Simulation summary

Task: estimate the harmonic transition-state theory on RPBE//rev-vdW-DF2 result for the reaction Ru(tmm)(CO)3* → Ru(tmm)(CO)2* + CO* on Ru(0001) precovered with 10.1 O per nm² (1.59 nm² cell, tmm: trimethylenemethane) (remark: may be too fast, as any rise to the separated fragments isn't counted; the reactant is unbound in this method, so this means little).
Answer: decadic logarithm of the forward rate coefficient in s⁻¹ at 200 °C 8.9, decadic logarithm of the forward rate coefficient in s⁻¹ at 300 °C 9.6 and decadic logarithm of the forward rate coefficient in s⁻¹ at 400 °C 10.0

Task: estimate the harmonic transition-state theory on optB88-vdW//rev-vdW-DF2 result for the reaction Mo((CH3)3CN)* → Mo* + (CH3)3CN* on Mo(111) (remark: the same calculation in rev-vdW-DF2 missed its lab check on barriers).
Answer: decadic logarithm of the forward rate coefficient in s⁻¹ at 200 °C 4.1, decadic logarithm of the forward rate coefficient in s⁻¹ at 300 °C 5.6, decadic logarithm of the forward rate coefficient in s⁻¹ at 400 °C 6.7 and log₁₀(k_−1/s⁻¹), reverse step, per site with θ = 1 for each reacting adsorbate, T = 300 °C 7.7

Task: estimate the harmonic transition-state theory on RPBE//rev-vdW-DF2 result for RhCl(CO)2(a) → Rh(CO)2(a) + Cl(a) on the Rh(111) facet.
Answer: decadic logarithm of the forward rate coefficient in s⁻¹ at 200 °C 10.5, decadic logarithm of the forward rate coefficient in s⁻¹ at 300 °C 10.9, decadic logarithm of the forward rate coefficient in s⁻¹ at 400 °C 11.1, log₁₀(k_−1/s⁻¹), reverse step, per site with θ = 1 for each reacting adsorbate, T = 300 °C 10.7 and log10 γ at 300 °C, γ = reaction probability per gas-surface collision 0.0

Task: estimate the harmonic transition-state theory on optB88-vdW//rev-vdW-DF2 result for CCH2CHCCCH2CHC(a) → CCHCH2CCCHCHC(a) + H(a) on the Ir(111) facet (remark: the same calculation in rev-vdW-DF2 missed its lab check on barriers).
Answer: decadic logarithm of the forward rate coefficient in s⁻¹ at 200 °C 4.9, decadic logarithm of the forward rate coefficient in s⁻¹ at 300 °C 6.4, decadic logarithm of the forward rate coefficient in s⁻¹ at 400 °C 7.4 and log₁₀(k_−1/s⁻¹), reverse step, per site with θ = 1 for each reacting adsorbate, T = 300 °C 2.6